Task: estimate the HSE06 result for the sodium thorium fluoride Na₂ThF₆ (space group P-62m).
Answer: formation energy -3.7 eV per atom

Task: estimate the PBE result for hexagonal HfW$_{2}$Be$_{3}$ (space group P6/mmm, No. 191).
Answer: formation energy 0.2 eV per atom

Q: What does r2SCAN give for hexagonal NaSe (space group P-6m2, No. 187)?
A: The formation energy is -1.0 eV per atom.
Experimentally, NaSe (P-62m) has a formation enthalpy of -194.2 kJ/mol.

Task: estimate the PBEsol result for triclinic Li$_{2}$(IO$_{3}$)$_{2}$(O$_{2}$) (space group P1, No. 1).
Answer: formation energy -0.8 eV per atom